r²SCAN+rVV10 run on bare TiN(100), reaction SiH3(NSi2H6) → SiH2(NSi2H6)* + H*, 1.16 nm² cell finished: Si-H distance at the transition state (a bond that the reaction breaks) = 3.23 Å, lower bound on the transition state's imaginary frequency = 344 cm-1